Simulation summary

Cs2PdF3Br (Amm2, No. 38), -2.25% biaxial strain in the (001) plane by HSE06 => maximum distance from Pd to its first-shell neighbors 2.016 Å, out-of-plane strain ε⊥ for the (001) orientation 2.656 %
RuPd5 (C2/m), -1.6% uniaxial strain along [100] by r2SCAN => maximum distance from Pd to its first-shell neighbors 2.804 Å, average strain perpendicular to the loading direction 0.564 %
Mn3FePd4 (P2/m), +1% biaxial strain in the (001) plane by PBEsol => maximum distance from Pd to its first-shell neighbors 2.924 Å, out-of-plane strain ε⊥ for the (001) orientation -0.734 %
MnPdSeS3 (Cm, No. 8), -0.8% uniaxial strain along [010] by r²SCAN+rVV10 => maximum distance from Pd to its first-shell neighbors 2.498 Å, average strain perpendicular to the loading direction 0.475 %